Simulation summary

- Mg4Pt3AuAl2 [C2]: r2SCAN DOS within ~0.4 eV of EF 0.296 states/eV per atom, highest zone-center phonon frequency of the computed cell 420.7 cm^-1
- Ge2O8SnZr [#44]: HSEsol calculated energy gap 3.38 eV
- rubidium sodium tantalum oxide RbNaTa2O6 [#225]: PBEsol calculated Eg^dir 2.104 eV
- intermetallic AgMgZn4 [#174]: HSE06 volume 16.1 Å³/atom
- LuBiO3 [R3c]: DD-r²SCANH calculated energy gap 4.91 eV
- magnesium aluminum gallium oxide Mg3AlGaO6 [#160]: r2SCAN εs 11.2
- intermetallic Sc3Cu2Zn [#123], +0.5% [110] uniaxial strain: PBEsol lowest q = 0 optical phonon frequency ν_opt (minus sign if imaginary) 102.5 cm^-1
- intermetallic NbMo2Al [#40], keeping the WMo2Al lattice: r2SCAN DOS within ~0.2 eV of EF 0.618 states/eV per atom
- intermetallic Cd3Ag3Al2 [#189]: r2SCAN volume 19.5 Å³/atom
- intermetallic Mg2La2Pd [#139], keeping the Mg2Sc2Pd lattice: r2SCAN (remark: without LO-TO splitting) highest-frequency Γ mode without LO–TO splitting 313 cm^-1
- intermetallic HfCuPtPd [#47]: r2SCAN heat of formation -0.65 eV atom⁻¹
- molybdenum tin nitride Mo2SnN [#160]: r2SCAN (remark: doubtful) ρλ along the c-axis 12.43 10⁻¹⁶ Ω m²